Computed values

BaLaSbO5 (P21/c), no spin by r²SCAN → heat of formation -2.67 eV/atom
ZnMn3O4 (I-42m) by r2SCAN+U → heat of formation -1.89 eV/atom